Formula & Symmetry & Method & Cell volume per atom [Å^3/atom] \\
\hline
Hf$_{2}$N$_{2}$Se & P-3m1, #164 & SevenNet-0+D3(BJ) (machine-learned potential) & 14.7 \\